Q: What does derived from the RPA on formation and cohesion (on PBEsol's orbitals) give for stannite Cu$_2$MgSnS$_4$?
A: The random-phase approximation (RPA) formation energy E$_f$ normalized per S atom is -1.50 eV.

Task: estimate the DFT (PBE) result for wolframite-type GaTaO$_4$.
Answer: magnetization M 0.0 μB per atom

Q: What does r²SCAN+U give for TlFeCrF$_6$ (No. 74)?
A: The formation enthalpy is -2.7 eV atom⁻¹.

Task: estimate the G0W0@r²SCAN result for YAlF6 (Fm-3m).
Answer: computed minimum direct gap minus fundamental gap from G0W0, excluding exciton binding 0.00 eV

Task: estimate the r²SCAN+rVV10 result for Pt$_2$SnTe$_2$ (No. 194).
Answer: formation enthalpy -0.5 eV atom⁻¹

Task: estimate the r²SCAN+U result for LiV2O4 (Fd-3m).
Answer: density 4.11 g cm⁻³ and Fermi-level density of states 0.092 per eV per atom

Q: What does r²SCAN+rVV10 give for SrMnAsF (No. 129)?
A: The volume per atom is 19 Å3/atom.

Task: estimate the an optimally tuned hybrid with spin-orbit coupling result for RbLiMoO4 (P213).
Answer: computed E$_{gap}$ 7.8 eV

Q: What does r2SCAN meta-GGA give for ScVO4 (P3112)?
A: The density is 3.04 g cm⁻³ and the cohesive energy of the solid is 6.36 eV atom⁻¹.
Measurements on ScVO4 (I41/amd) find a density of 3.6 g/cm³.

Q: What does r²SCAN+rVV10 give for RhPSe (No. 29)?
A: The density is 7.19 g cm⁻³, the energy relative to competing phases is -136 meV atom⁻¹ and the cohesive energy of the solid is 4.80 eV atom⁻¹.
As measured, RhPSe (pyrite type, P213) has a density of 7.26 g/cm³ (298 K, ordered, X-ray density).

Q: What does DFT (PBE) give for Ni$_2$Ru (No. 71)?
A: The volume per atom is 12 Å3/atom.

Task: estimate the r²SCAN+rVV10 result for CsPTeO$_6$ (No. 149).
Answer: formation enthalpy -1.7 eV atom⁻¹